First-principles data

With r2SCAN meta-GGA, we obtain for CaY2In (No. 123) a mean Bader charge on calcium atoms of 1.13 e, a mean Bader charge on yttrium atoms of 0.66 e and a mean Bader charge on indium atoms of -2.45 e.

Calculations on ThCdAsN (No. 166) with r2SCAN meta-GGA yield a mean Bader charge on thorium atoms of 2.35 e, a mean Bader charge on cadmium atoms of 0.51 e, a mean Bader charge on arsenic atoms of -1.10 e and a mean Bader charge on nitrogen atoms of -1.75 e.

With r2SCAN+rVV10, we obtain for XeF3 (No. 14) a mean Bader charge on xenon atoms of 1.79 e and a mean Bader charge on fluorine atoms of -0.60 e.

With r2SCAN meta-GGA, we obtain for Y5Si2Bi (No. 140) a mean Bader charge on yttrium atoms of 1.37 e, a mean Bader charge on silicon atoms of -2.25 e and a mean Bader charge on bismuth atoms of -2.11 e.

Calculations on Ca6Mg5Al2Si11O36 (No. 1) with r2SCAN meta-GGA yield a mean Bader charge on calcium atoms of 1.63 e, a mean Bader charge on magnesium atoms of 1.77 e, a mean Bader charge on aluminum atoms of 2.58 e, a mean Bader charge on silicon atoms of 3.32 e and a mean Bader charge on oxygen atoms of -1.68 e.

Calculations on MgAs2Se4 (No. 166) with r2SCAN+rVV10 yield a mean Bader charge on magnesium atoms of 1.66 e, a mean Bader charge on arsenic atoms of 0.66 e and a mean Bader charge on selenium atoms of -0.75 e.

Calculations on La2IrAgGa (No. 11) with r2SCAN meta-GGA yield a mean Bader charge on lanthanum atoms of 1.37 e, a mean Bader charge on iridium atoms of -1.59 e, a mean Bader charge on silver atoms of -1.03 e and a mean Bader charge on gallium atoms of -0.12 e.

With r2SCAN meta-GGA, we obtain for Ca2Pt4Zn3In (No. 115) a mean Bader charge on calcium atoms of 1.48 e, a mean Bader charge on platinum atoms of -1.13 e, a mean Bader charge on zinc atoms of 0.33 e and a mean Bader charge on indium atoms of 0.61 e.

With r2SCAN+rVV10, we obtain for C8H10Mn3N8O10 (P21/c) a mean Bader charge on manganese atoms of 1.58 e, a mean Bader charge on carbon atoms of 1.10 e, a mean Bader charge on oxygen atoms of -1.29 e, a mean Bader charge on nitrogen atoms of -0.72 e and a mean Bader charge on hydrogen atoms of 0.51 e.

With r2SCAN meta-GGA, we obtain for wurtzite-stannite Cu2MnSiS4 a mean Bader charge on copper atoms of 0.54 e, a mean Bader charge on manganese atoms of 1.23 e, a mean Bader charge on silicon atoms of 2.64 e and a mean Bader charge on sulfur atoms of -1.24 e.

Calculations on Sr2AgMoO6 (No. 14) with r2SCAN meta-GGA yield a mean Bader charge on silver atoms of 1.01 e, a mean Bader charge on strontium atoms of 1.64 e, a mean Bader charge on molybdenum atoms of 2.82 e and a mean Bader charge on oxygen atoms of -1.19 e.

Calculations on Ti3IrGa2 (P4/mmm) with r2SCAN meta-GGA yield a mean Bader charge on titanium atoms of 1.18 e, a mean Bader charge on iridium atoms of -1.80 e and a mean Bader charge on gallium atoms of -0.87 e.

Calculations on Mn2(CO3)3 (P-1) with r2SCAN+U yield a mean Bader charge on manganese atoms of 1.94 e, a mean Bader charge on carbon atoms of 2.41 e and a mean Bader charge on oxygen atoms of -1.23 e.

Calculations on Bi3PS3 (No. 11) with r2SCAN+rVV10 yield a mean Bader charge on bismuth atoms of 1.21 e, a mean Bader charge on phosphorus atoms of -0.94 e and a mean Bader charge on sulfur atoms of -0.89 e.

Calculations on CuMnSe4 (No. 14) with r2SCAN meta-GGA yield a mean Bader charge on copper atoms of 0.55 e, a mean Bader charge on manganese atoms of 1.15 e and a mean Bader charge on selenium atoms of -0.42 e.

Calculations on PbPt(SO4)2 (No. 12) with r2SCAN meta-GGA yield a mean Bader charge on lead atoms of 1.61 e, a mean Bader charge on platinum atoms of 1.05 e, a mean Bader charge on sulfur atoms of 4.03 e and a mean Bader charge on oxygen atoms of -1.34 e.

Calculations on GaHCl2 (No. 15) with r2SCAN+rVV10 yield a mean Bader charge on gallium atoms of 1.46 e, a mean Bader charge on hydrogen atoms of -0.27 e and a mean Bader charge on chlorine atoms of -0.60 e.

With r2SCAN+rVV10, we obtain for C8H16HgMnN12S8 (No. 82) a mean Bader charge on mercury atoms of 0.62 e, a mean Bader charge on manganese atoms of 1.55 e, a mean Bader charge on carbon atoms of 0.79 e, a mean Bader charge on nitrogen atoms of -1.37 e, a mean Bader charge on hydrogen atoms of 0.47 e and a mean Bader charge on sulfur atoms of 0.04 e.

With r2SCAN meta-GGA, we obtain for CeCrPO (No. 129) a mean Bader charge on cerium atoms of 2.03 e, a mean Bader charge on chromium atoms of 0.76 e, a mean Bader charge on phosphorus atoms of -1.52 e and a mean Bader charge on oxygen atoms of -1.28 e.

With r2SCAN+rVV10, we obtain for WMoSeS3 (P3m1) a mean Bader charge on tungsten atoms of 1.30 e, a mean Bader charge on molybdenum atoms of 1.32 e, a mean Bader charge on selenium atoms of -0.56 e and a mean Bader charge on sulfur atoms of -0.69 e.

Calculations on Zr2FeCu (No. 123) with r2SCAN meta-GGA yield a mean Bader charge on zirconium atoms of 1.24 e, a mean Bader charge on iron atoms of -1.24 e and a mean Bader charge on copper atoms of -1.24 e.

With r2SCAN meta-GGA, we obtain for Nb2BSb (P63/mmc) a mean Bader charge on niobium atoms of 1.19 e, a mean Bader charge on boron atoms of -1.60 e and a mean Bader charge on antimony atoms of -0.79 e.

Calculations on Cs2RbMg2Br7 (I4/mmm) with r2SCAN+rVV10 yield a mean Bader charge on cesium atoms of 0.85 e, a mean Bader charge on rubidium atoms of 0.87 e, a mean Bader charge on magnesium atoms of 1.72 e and a mean Bader charge on bromine atoms of -0.86 e.

Calculations on Ca5Sb2Te2 (No. 64) with r2SCAN+rVV10 yield a mean Bader charge on calcium atoms of 1.42 e, a mean Bader charge on antimony atoms of -2.01 e and a mean Bader charge on tellurium atoms of -1.53 e.